* SiSn (Pmm2), neutral Si vacancy (site 3 of 6), 24-atom cell, Si-rich: r²SCAN (remark: doubtful: a label or description may not fit the structure that was computed) formation energy E<sub>f</sub> 0.84 eV
* SmPt2Ge2 (P4/nmm): GGA-PBEsol magnetic moment per atom 1.15 μ_B/atom
* MoW6Al (C2/m): HSE theoretical energy band gap 0.00 eV
* trigonal Sn<sub>2</sub>NiF<sub>6</sub>(10-10) surface (P-3), film 5.1 angstroms in thickness: r²SCAN maximum atom-resolved spin moment 1.747 μB